DFT results

PtSe₂(0001) (P3̄m1) on top of AgGaTe₂(101) (I4̄2d) was studied in r2SCAN+rVV10 (remark: this method failed a lab check: work of separation), where its ideal work of separation (W_sep) equals 0.25 J m-2.
Sc on SiGe(001) was studied in r²SCAN, where its areal energy density of the interface equals -2.59 J m-2.
Within r2SCAN+rVV10 with HSE06 band edges, AgI(110) (F4̄3m)/HfSiO₄(101) (I4₁/amd) is found to have a VBM of AgI relative to HfSiO₄ of 1.80 eV and a CBM of AgI relative to HfSiO₄ of -3.22 eV.
N_As at the AlAs/GaAs(001) interface (0.78×10¹⁴ cm⁻²) was studied in r²SCAN, where its E(solute at interface) − E(solute in bulk GaAs) equals -1.25 eV, its E(solute at interface) − E(solute in bulk AlAs) equals -0.02 eV and its change in band lineup (AlAs minus GaAs) equals 0.00 eV.
Within r2SCAN+rVV10, Hf₂Ge(101) (I4/mcm) on top of BaMg₂Bi₂(0001) (P3̄m1) (remark: this method failed a lab check: work of separation) is found to have an ideal work of separation (W_sep) of 1.72 J m-2.
Fm-3m Cu(110) on R-3m Bi2Se3(0001) was studied in r2SCAN+rVV10 with HSE06 band edges (remark: this method failed a lab check: a barrier's change between two metals on one substrate), where its p-type Schottky barrier equals 1.26 eV.
Within HSE06, the Si₀.₅Ge₀.₅/Ge(001) heterojunction with an interfacial Ge or Si atom replaced by S (1.55×10¹⁴ cm⁻²) (remark: the alloy is an ordered stand-in) is found to have a total energy with the impurity replacing Ge in the interior of Ge minus that with it at the main interface site of 0.24 eV, an energy of an interstitial at the interface relative to the main interface site of -0.19 eV, an E(Ge site, 1st atomic layer of Si₀.₅Ge₀.₅) − E(main interface site) of 0.02 eV, a relative energy (Ge site in the 2nd atomic layer of Si₀.₅Ge₀.₅ vs. main interface site) of 0.00 eV and a substitutional impurity energy on the germanium site in the bulk region of Si₀.₅Ge₀.₅, referenced to the principal interface site of -0.03 eV.
Within r²SCAN, indium replacing germanium or silicon at the interface between the Ge layer and the Si₀.₂₅Ge₀.₇₅(001) substrate (1.59×10¹⁴ cm⁻²) (remark: the alloy is an ordered stand-in) is found to have an E(solute at interface) − E(solute in bulk Si₀.₂₅Ge₀.₇₅) of -0.11 eV, a segregation energy relative to bulk germanium of 0.02 eV and a partition energy ΔE (in Ge − in Si₀.₂₅Ge₀.₇₅) of -0.13 eV.
a film of Cs(100) (Im3̄m) on Pb₂O₃(101̄) (P2₁/c) was studied in r2SCAN+rVV10 with HSE06 band edges (remark: this method failed a lab check: a barrier's change between two metals on one substrate), where its n-type Schottky barrier equals 0.20 eV and its p-type Schottky barrier equals 1.78 eV.
YSi on Si(001), with segregated C was studied in r2SCAN with HSE06 band edges (remark: this method failed its lab check), where its n-type Schottky barrier equals 0.30 eV and its p-type Schottky barrier equals 0.82 eV.
Within r2SCAN+rVV10, NdSb(100) (Fm3̄m) on top of Bi(011̄5) (R3̄m) is found to have an ideal work of separation (W_sep) of 0.51 J m-2, a shortest interatomic distance across the interface of 3.21 Å and a Φ(NdSb) − Φ(Bi) of 0.02 eV.
Within r²SCAN, Ni₃B/3C-SiC(100) is found to have an areal energy density of the interface of 1.56 J m-2.
Within r2SCAN+rVV10 with HSE06 band edges, a film of CuAu₃(111) (Pm3̄m) on Hf₂N₂S(0001) (P3̄m1) (remark: this method failed a lab check: a barrier's change between two metals on one substrate) is found to have an n-type Schottky barrier of 0.21 eV and a p-type Schottky barrier of 1.54 eV.
Within r2SCAN+rVV10, NiSb(101̄1) (P6₃/mmc) on top of SrHCl(001) (P4/nmm) is found to have a shortest interatomic distance across the interface of 2.33 Å and an interface dipole potential step ΔV of 0.66 eV.
an InP/In₀.₃₇₅Al₀.₃₁₂₅Ga₀.₃₁₂₅As heterostructure, (110) orientation, at the in-plane lattice constant of InP was studied in HSE06 + spin-orbit coupling, where its CBM of In₀.₃₇₅Al₀.₃₁₂₅Ga₀.₃₁₂₅As relative to InP equals 0.016 eV, its VBM of InP relative to In₀.₃₇₅Al₀.₃₁₂₅Ga₀.₃₁₂₅As equals -0.322 eV, its calculated band gap of InP equals 1.384 eV and its calculated band gap of In₀.₃₇₅Al₀.₃₁₂₅Ga₀.₃₁₂₅As equals 1.079 eV.
Within r2SCAN+rVV10 with HSE06 band edges, I41/amd TiO2(112) on Fdd2 TiP2S6(100) is found to have a VBM of TiO₂ relative to TiP₂S₆ of -2.20 eV and a CBM of TiO₂ relative to TiP₂S₆ of -0.94 eV.